Computed values

An inhibitor layer of CF3COOH (bound by CF3COOH → C2O2F3* + ½ H2) on clean ruthenium (0001) surface (lateral cell area: 1.57 nm²) was studied in optB88-vdW//r2SCAN+rVV10 (remark: r2SCAN+rVV10 missed its lab check on layers' densities and losses), where its number of molecules per unit area at saturation (until sites run out or further molecules gain over 1.1 eV less than the first) equals 6.3 molecules per nm².

Hf(NEtMe)4 adsorbed on Ge(100)-(2×1), with one H on each dimer atom (coverage 0.39 per nm², intact) was studied in r2SCAN+rVV10, where its shortest nonbonded Hf···H distance between adsorbate Hf and surface H equals 3.33 angstrom.

Within HSE06 on r2SCAN geometries, an In atom (neighbours O at 2.03, 2.10, 2.14, 2.24 and 2.35 Å; nearest metal In at 2.83 Å; 2.26 Å from the defect) at an O vacancy (charge +1; the missing O was bonded to 3 In; nearest metals In at 1.8 Å, In at 2.3 Å, In at 2.7 Å, In at 3.8 Å and In at 3.9 Å) in amorphous In-Ga-Zn-O (In:Ga:Zn = 4:1:1) (remark: a learned potential made the glass; it may ionize in a larger cell; this form is never the stable one in HSE06) is found to have a s-projected atomic spin population (PAW sphere) of 0.049 electrons, a p-electron spin moment of the atom within its PAW sphere of 0.029 electrons and an atomic d spin population ρd within the PAW radius of 0.008 electrons.

Within r2SCAN+rVV10, the reaction Si-CH3 + H2 → Si-H + CH4 of one molecule with one Si-CH3 bond in carbon-doped oxide (SiCOH) with one CH3 per Si (amorphous Si22C22O33H66 model) (pristine host without the molecule, one typical scissile bond (1.84 Å), target Si bearing 3 O and 1 C, leaving-group C attached to 3 H and 1 Si at 110°, 111° and 113° to the scissile bond) (remark: the glass is a bond-switching model) is found to have a Bader charge on Si at the site of attack of 3.15 e and a QTAIM charge of the leaving C atom of -0.75 e.

Within LC-ωPBE-D3(BJ)/SMD//B3LYP-D4, the reaction HBr + S(GeH3)(GeH2OH) → GeH2Br(OH) + SH(GeH3) in aqueous solution (undissociated species, c = 1 mol/L, pure H2O as implicit solvent only) (remark: checked against only a few measurements) is found to have a reaction Gibbs energy ΔrG at 25 °C of -34.7 kJ mol⁻¹.

A free-standing [0001] nanowire (d = 0.45 nm) of cobalt metal (Co) [P63/mmc] (6-atom repeat unit, axial transport at 300 K) was studied in RPBE on rescaled PBEsol geometries (remark: not checked against measurements), where its ballistic quantum conductance at ΔEF = -0.2 eV equals 3.10 G₀, its ballistic quantum conductance at ΔEF = -0.1 eV equals 3.49 G₀, its ballistic quantum conductance at ΔEF = +0.1 eV equals 4.95 G₀ and its ballistic quantum conductance at ΔEF = +0.2 eV equals 5.00 G₀.

Within HSE06 on r2SCAN geometries, a Ga atom (bonded to 5 O; 3.47 Å from the defect) at an O vacancy holding two H (charge +2; as one H on metal and a hydroxyl; the missing O was bonded to 2 In, 1 Ga and 1 Zn; nearest metals Ga at 1.9 Å, Zn at 2.1 Å, In at 2.3 Å, In at 2.5 Å and Zn at 3.3 Å) in amorphous InGaZnO4 quenched at 3 K/ps (remark: such values missed their lab check; a learned potential made the glass) is found to have a ⁷¹Ga C_Q of 13.4 MHz.

Within transition-state theory on r2SCAN+rVV10, the reaction C3H9Si* + H2O → C3H10OSi + H* at a full inhibitor layer of (dimethylamino)trimethylsilane (bound by SiMe3(NMe2) + H* → SiC3H9* + C2H7N; 3.4 per nm²) on amorphous TiO2 with 4.1 OH per nm² (1.46 nm² cell, gas at 10 Pa) (remark: this method missed its lab check on layers' densities and losses; one patch of a glass that a learned potential made; with estimated vibrations) is found to have a lg(r_net / s⁻¹) per site, competing pathways excluded, T = 150 °C of -9.1, a lg(r_net / s⁻¹) per site, competing pathways excluded, T = 250 °C of -7.2, a lg(r_net / s⁻¹) per site, competing pathways excluded, T = 350 °C of -5.9 and a lg(r_net / s⁻¹) per site, competing pathways excluded, T = 450 °C of -5.0.

CNH2* → CNH* + H* on Ru/Si-terminated RuSi(110) with the CsCl structure was studied in RPBE//rev-vdW-DF2 (remark: not checked against measurements), where its reaction energy for separately adsorbed reactants and products equals -0.07 eV.

Within optB88-vdW//rev-vdW-DF2, the surface reaction Ir(CH3)F5_ads → IrF5_ads + CH3_ads at the Al/Ir-terminated (110) surface of IrAl (remark: the same calculation in rev-vdW-DF2 missed its lab check; only an estimate, as no saddle converged) is found to have a forward barrier Ea,fwd, referenced to the adsorbed reactant of 1.13 eV.

the 180° domain wall on the (10-10) plane in wurtzite Al0.667Zn0.167Hf0.167N (IDB*-type inversion domain wall (zigzag), one random occupation of a 216-site cell) was studied in r2SCAN+rVV10, where its mean Al bond length inside a domain equals 1.903 angstrom, its mean Zn bond length inside a domain equals 2.044 angstrom, its mean Hf bond length inside a domain equals 2.058 angstrom, its average bond length of Al at the domain wall equals 1.900 angstrom, its average bond length of Zn at the domain wall equals 2.031 angstrom and its average bond length of Hf at the domain wall equals 2.055 angstrom.

Substitutional P on the Sb site in cubic gallium(III) antimonide (uncharged defects, concentration 1×10^20 cm^-3) was studied in r2SCAN + T-matrix and Boltzmann transport (remark: this method missed its lab check), where its κL at 200 K equals 37.3 W/m-K, its κL at 400 K equals 19.9 W/m-K and its κL at 600 K equals 13.0 W/m-K.

polar o-Hf0.5Zr0.5O2 with 6.25% of the cations replaced by Ti (Hf15Zr15Ti2O64 SQS supercell, one configuration, matched to the polar phase's (001) plane at +2% biaxial strain, own lowest-energy orientation) was studied in LDA (remark: not checked against measurements), where its short lattice constant of the pseudocubic cell equals 4.916 angstrom, its middle pseudocubic lattice parameter equals 5.076 angstrom and its longest pseudocubic lattice constant equals 5.289 angstrom.

AlCl(ads) on Cu(111) (simulation cell of 0.9 nm² in the surface plane) was studied in optB88-vdW//rev-vdW-DF2 (remark: not checked against measurements; lies above a mixture of thinner and denser layers in rev-vdW-DF2), where its average adsorption energy per adsorbate at a coverage of 3.3 nm⁻² (negative if bound) equals -2.18 eV, its average adsorption energy per adsorbate at a coverage of 4.4 nm⁻² (negative if bound) equals -2.17 eV and its average adsorption energy per adsorbate at a coverage of 7.8 nm⁻² (negative if bound) equals -2.23 eV.

the aqueous cleavage of the Si-O bond of SiF2-O in the ring SiF2O(SiH2O)4 (a cluster model of SiO2) by H3PO4 (3 additional explicit water molecules, 1 M etchant, associative mechanism) was studied in ωB97M-V/C-PCM//B3LYP-D4 (remark: this method missed its lab check), where its G(reactant complex) − G(separated reactants) at 25 °C equals 27.4 kJ mol⁻¹, its ΔG of TS1 for Si-O bond formation at 25 °C with respect to the separate reactants equals 29.2 kJ mol⁻¹, its Gibbs free energy of the first intermediate (adduct) relative to the separated reactants at 25 °C equals 29.2 kJ mol⁻¹, its ΔG(separated reactants → adduct Int2) at 25 °C equals 51.9 kJ mol⁻¹, its ΔG(TS3, Si–O cleavage) vs. separated reactants at 25 °C equals 55.5 kJ mol⁻¹ and its free energy of the product complex with respect to the isolated reactants at 25 °C equals 54.5 kJ mol⁻¹.

Within transition-state theory on rev-vdW-DF2//r2SCAN+rVV10 (no better than guessing on published processes), the initial uptake of tricarbonyl(trimethylenemethane)ruthenium after the inhibitor N,N-dimethylaniline (100 Pa; a full layer wherever it stays) on clean Ru(0001) vs. amorphous SiO2 with 4.1 OH/nm² (partial pressure of the precursor: 10 Pa) (remark: this method missed its lab check on sticking probabilities; first steps on ideal surfaces, not a film's selectivity; one patch of a glass that a learned potential made; the reference surface relaxed to a lower form; the slab has a lower form; this approach missed its lab check on selectivity; uptake on Ru(0001) is rough) is found to have a log10 of the relative uptake rate on Ru(0001) versus SiO2 at 150 °C of -8.1.

The recoil ejection of NH from the surface of β polymorph of Si3N4 with 6.0 OH and 6.0 NH per nm² on its (0001) facet (single 11.47 eV recoil event, entire NH fragment knocked perpendicularly away from the surface, initially held by 2 N–Si bonds with its N atom 1.35 Å lower than the highest atom, lateral cell area 1.50 nm², 0 K) was studied in r2SCAN molecular dynamics, where its sum of the sphere-projected local magnetic moments on the NH at 4.56 fs equals 0.00 Bohr magnetons, its sum of the sphere-projected local magnetic moments on the NH at 9.79 fs equals 0.00 Bohr magnetons, its sum of the sphere-projected local magnetic moments on the NH at 16.07 fs equals 0.39 Bohr magnetons, its sum of the sphere-projected local magnetic moments on the NH at 22.98 fs equals 0.41 Bohr magnetons, its sum of the sphere-projected local magnetic moments on the NH at 33.28 fs equals 1.02 Bohr magnetons and its sum of the sphere-projected local magnetic moments on the NH at 45.3 fs equals 1.17 Bohr magnetons.

A C atom (in C4H11NSi; bonded to 2 H and N) of the adsorbed product of the step O-SiMe2(NMe2)* + H → O-SiMe2(NMeCH2)* + H2 (earlier: SiMe2(NMe2)2 binds at O-H and loses NMe2 as HNMe2) on OH-terminated α-cristobalite SiO2(101) bearing 4.9 single Si–OH groups per square nanometer (surface concentration Γ = 0.61 nm⁻²) was studied in r2SCAN on r2SCAN+rVV10 geometries (remark: the product may have lower forms), where its Bader charge on C in the ground state equals 0.28 e, its Bader charge on core-ionised C, counting the hole's positive charge equals -0.65 e, its spin magnetic moment localised on the carbon site in the ground state (GS) equals 0.40 Bohr magnetons, its μ_spin(C) with the core hole equals 0.30 Bohr magnetons and its increase in the adsorbate's Bader electron population with the core hole (an overestimate of the charge transfer) equals 0.11.

P at the coincidence interface of Ru(0001) with N-terminated TiN(111) (one solute atom per 1.01 nm², matched at 16:13 surface cells, rotated by 13.9°, TiN strained by 0.3% and 0.3%) was studied in r²SCAN (remark: this method missed its lab check; an idealized interface, with no sites tried inside the TiN), where its effect of solute on work of separation, per solute atom, Rice-Wang (positive = cohesion-enhancing, negative = embrittling), TiN-side fracture surface carrying the solute equals -1.18 eV and its change in ideal work of separation per unit area on solute segregation, solute remaining on the TiN surface equals -0.19 J/m2.

Within RPBE//r2SCAN+rVV10, the reaction O-H* + AlEt3 → O-AlEt2* + C2H6 (first ligand exchange) on amorphous Ta2O5 surface with an OH density of 4.7 nm⁻² (1.27 nm² slab cell) (remark: r2SCAN+rVV10 missed its lab check on barriers; one patch of a glass that a learned potential made) is found to have an energy barrier measured from the adsorbed state of -0.03 eV, an ETS relative to separated reactants of -0.12 eV and an energy barrier of the reverse surface reaction, from adsorbed products of 1.23 eV.

TiN(111), with a full layer of O in the places of the next N, after adsorbing 9.7 F per nm² (0.93 nm² cell) was studied in r2SCAN+rVV10 (remark: a rebuilt layer, which a real surface needn't reach), where its φ equals 6.49 eV and its work function shift with respect to the unmodified surface equals 0.86 eV.

A C atom (in C2H5S; bonded to 3 H and C) of reacted EtSH (split into C2H5S (on La) and H (on O)) on hydroxylated hexagonal La2O3(0001), with 10.0 OH per nm² (coverage 0.83 per nm²) was studied in r2SCAN ΔSCF on r2SCAN+rVV10 geometries (remark: not checked against measurements; one of several forms of this termination; the surface is metastable, as it has a lower form; other products may be lower; a little less sure, as it converged slowly), where its C 1s core-level shift (CLS) with respect to carbon bonded to 3 H and one C in the free ethanethiol molecule equals -2.09 eV and its final-state (screening) part of the C 1s shift (relative to C bonded to 3 H and C in gaseous EtSH) equals -1.27 eV.

Within RPBE//rev-vdW-DF2, SiH adsorbed on Si-terminated ZrSi2(021) (axes c < a < b) (remark: the same calculation in rev-vdW-DF2 missed its lab check) is found to have a formation energy with SiH4(g) and H2(g) as reference states of -0.48 eV.

Within r²SCAN, an O atom (bonded to 2 In and 2 Zn; 3.19 Å from the defect) at an O vacancy holding one H (charge -1; as H on metal; the missing O was bonded to 3 In and 1 Zn; nearest metals In at 1.7 Å, In at 2.1 Å, In at 2.5 Å, In at 2.7 Å and Zn at 3.7 Å) in amorphous In-Ga-Zn oxide (In:Ga:Zn = 3:1:2) (remark: not checked against measurements; a learned potential made the glass; it may ionize in a larger cell; metals trap two of the electrons, and in HSE06 such forms are almost never as stable as charge +1; without the cell's charged background, about 0.2 eV higher per unit of positive charge; with the core hole its sign may differ) is found to have an initial-state oxygen 1s core-electron binding energy minus its mean value in the film without defects of -0.06 eV and a ΔEB(O 1s, initial state) with respect to the same site in the defect-free cell of 0.12 eV.

Within r²SCAN, Cl_i defect in amorphous In-Ga oxide, cation ratio In:Ga = 3:1 (at a site hosting a chloride anion at q = -1, Cl coordinated to two In (2.56 Å, 2.63 Å), EF = EC, ½Cl2 reference) (remark: a learned potential made the glass; not checked against measurements; one site in one model) is found to have a formation energy at charge -1 of -0.11 eV.

the Bi(NH2)2⁺ + NH2⁻ channel in the electron-impact ion-pair dissociation of gas-phase Bi(NH2)3 was studied in r2SCAN-D4//ωB97X-D3(BJ) (remark: not checked against measurements), where its thermodynamic energy threshold E_thr at 0 K equals 8.39 eV.

Within r2SCAN+rVV10, the reaction O-MoF5* + H2O → O-MoF4(OH)* + HF (co-reactant's ligand exchange; following O-H* + MoF6 → O-MoF5* + HF; the grafted Mo is bonded to two O of the surface) on hydroxylated monoclinic HfO2(-111), with 2.3 terminal OH and 2.3 bridging OH per nm² (1.31 nm² cell) (remark: this method missed its lab check on barriers; a higher saddle may lie on the way; the barrier may be largely the molecule's release from another site; the reference surface relaxed to a lower form) is found to have an energy barrier measured from the adsorbed state of 1.92 eV, an ETS relative to separated reactants of 0.45 eV and an energy barrier of the reverse surface reaction, from adsorbed products of 0.88 eV.

As on Ga's site in CuAu-I ordered InGaAs2 [P-4m2] (In and Ga in alternate (001) planes (the real alloy is mostly random), charge +2, atom: Ga with 4 As at 2.46 to 2.56 Å, 4.2 Å from the defect) was studied in r²SCAN, where its ground-state Bader charge of Ga equals 0.68 e and its change in Ga Bader charge relative to the perfect crystal equals 0.00 e.

Within CCSD(T)//ωB97X-D3(BJ), the Br–F bond in gas-phase BrF (remark: not checked against measurements) is found to have a 0 K bond dissociation energy of 2.49 eV.

Within GGA-PBEsol, wurtzite Al0.67Sc0.33N with B on 16.7% of the cation sites ((0001) film at -1% biaxial strain, one quasi-random Al24Sc16B8N48 cell, single domain) (remark: not checked against measurements) is found to have a piezoelectric stress coefficient e33 of 2.31 C/m², a piezoelectric stress coefficient e31 of -0.69 C/m², a piezoelectric stress coefficient e15 of -0.25 C/m² and a substrate-clamped piezoelectric coefficient (e31,f) of -2.09 C/m².

the 10-cation-layer free-standing (110) slab of NaCl-type ZnO (Fm-3m) (bare surfaces) was studied in r2SCAN+rVV10 (remark: not checked against measurements), where its cation-plane spacing d(1–2), numbered from the outermost plane, mean of top and bottom equals 1.289 angstrom, its cation-plane spacing d(2–3), numbered from the outermost plane, mean of top and bottom equals 1.638 angstrom, its cation-plane spacing d(3–4), numbered from the outermost plane, mean of top and bottom equals 1.447 angstrom, its cation-plane spacing d(4–5), numbered from the outermost plane, mean of top and bottom equals 1.539 angstrom and its cation-plane spacing d(5–6), numbered from the outermost plane, mean of top and bottom equals 1.479 angstrom.

the NH2 adlayer on the Si-terminated TiSi(210) surface (b < c < a) (simulation cell of 0.97 nm² in the surface plane) was studied in rev-vdW-DF2, where its WF at 8.2 per nm² equals 2.77 eV, its Δq_Bader per adsorbate (mean, negative for electron gain) at 8.2 nm⁻² equals -0.67 e, its WF at 12.3 per nm² equals 2.46 eV, its Δq_Bader per adsorbate (mean, negative for electron gain) at 12.3 nm⁻² equals -0.70 e, its WF at 13.3 per nm² equals 2.54 eV and its Δq_Bader per adsorbate (mean, negative for electron gain) at 13.3 nm⁻² equals -0.70 e.